DFT results

[DFT (r2SCAN)] Er-Mn-Al compound ErMn4Al8 (space group I4/mmm), (101) slab, top layer half a plane of Al, then ErMn2Al2: work function φ = 4.01 eV
[DFT (r2SCAN)] Mg2RhZn (space group Cmcm), (001) surface, ending in half a plane of Zn over Mg2Rh: work function φ = 3.71 eV